First-principles data

| Crystal | Space group | Method | Mean bond length between the Be site and its 4 nearest neighbours [angstrom] |
|---|---|---|---|
| Be3Zn3S2Se4 | Cm, no. 8 | r2SCAN | 2.224 |
| BeZn3S2Se2 | Pm, no. 6 | HSE06 | 2.222 |